DFT results

When the (100) facet of SrCaTe₄ [P4/nbm, tetragonal] (6.8-Å-thick slab) is calculated with hybrid DFT (HSE06), the calculated band gap is 2.1 eV.